formula & space group & system & method & result & experiment \\
\hline
Li₂SiS₃ & Cmc2₁, orthorhombic & - & strained cells' stresses (r²SCAN) & longitudinal elastic constant supplied to AMSET 65 GPa & - \\
Zr₂As₃Se & P4mm, tetragonal & (111)-oriented surface & PBEsol & surface formation energy 0.84 J m-2 & - \\
SrIrGa4 & Pmma & - & r2SCAN & mean atomic volume 19.5 Å³ per atom & - \\
rock-salt yttrium antimonide & Fm-3m, cubic & (100)-oriented surface & r2SCAN & surface formation energy 0.60 J m-2 & - \\
tetragonal cesium perrhenate & I4₁/a, tetragonal & - & r2SCAN & calculated lowest direct bandgap 4.88 eV & - \\
alpha-MnB₂O₄ & - & temperature: 300 & Boltzmann equation in the hybrid HSE06 & mean relative phonon linewidth at 300 K (BTE, HSE06) 1.95 %; proportion of lattice thermal conductivity due to interband phonon tunnelling at 300 K (Boltzmann transport, HSE06) 30.93 % & - \\
dehydroxylated pyrophyllite (Al2Si4O11) & P-1 & - & Boltzmann equation in r²SCAN+rVV10 & ratio of coherence conductivity κ_c to total lattice thermal conductivity κ_L at 300 K (BTE with the r2SCAN functional) 7.58 %; κ_L anisotropy (max/min) at 300 K from the r²SCAN phonon BTE 7.75; lattice thermal conductivity along the least conductive direction at 300 K (BTE, r2SCAN) 1.56 W/m·K; average phonon linewidth-to-frequency ratio at 300 K from the Boltzmann transport equation with r2SCAN 2.48 %; isotropically averaged lattice contribution to the thermal conductivity at 300 K (vdW-corrected r2SCAN) 7.7 W/m·K & - \\
BaGaGe & P6₃/mmc, hexagonal & (10-14)-oriented surface & r²SCAN+rVV10 & surface formation energy 0.65 J m-2 & - \\
zinc-blende copper(I) iodide & - & gap: HSE06, wavelength: 589, thickness: 500 & r²SCAN+rVV10 with independent particles and HSE06's gap & variation of the optical absorption onset with polarisation 0.00 eV; absorption coefficient at 589 nm 0.00 per μm; theoretical maximum solar cell efficiency for a film 500 nm thick 7.7 %; ε_∞ (IPA) 5.32 & electronic permittivity 5.5 (optical dielectric constant) \\
V₃MoO₆ & R3, rhombohedral & - & r²SCAN+U & calculated density 5.40 g/cc; energy relative to the most stable decomposition products 14 meV per atom & - \\
Li₂MgCdP₂ & P-4m2, tetragonal & - & r2SCAN & mean atomic volume 18.4 Å³ per atom & - \\
Ti₃CBi & Pm-3m, cubic & - & r2SCAN & calculated density 7.64 g/cc; energy relative to the most stable decomposition products 150 meV per atom; E_coh 5.23 eV atom⁻¹; density of states at the Fermi energy 0.94 per eV per atom & - \\